Calculations on interstitial O in zinc-blende InAs in F-43m with HSE yield a d<sub>min</sub>(O–As), q = 0 of 1.76 Å.
Calculations on the nickel self-interstitial (Ni<sub>i</sub>) in dinickel silicide (Ni<sub>2</sub>Si) in Pnma ((Ni-Ni)_Ni dumbbell interstitial, ~⟨001⟩ orientation) with r²SCAN yield an Ω<sub>rel</sub> (supercell size: 144 sites) of 16.4 Å³ and a Bader charge on the interstitial Ni atom of -0.93 e.